compound  space group  system  functional  result
ThPd4Al8  I4/mmm  Zn_Pd defect, 25% Zn-doped  PBEsol  DOS within ~0.4 eV of E_F 0.315 states/eV per atom
Nb2CP MAX phase  -  Ta_Nb defect, 1 out of 16  PBEsol  lattice parameter a 3.263 angstrom; unit-cell parameter c 11.53 angstrom; average bond length at the dopant site (3 nearest neighbors) 2.196 angstrom; per-atom volume change ΔV/V_0 -0.006 %
MoTe2  -  neutral Te vacancy (site 2 of 2) in a sheet, 36-atom cell  r2SCAN  WF 4.69 eV
MoAlB MAB phase (001)  Cmcm  thickness t = 10.8 Å  PBEsol  surface energy σ 3.06 J/m²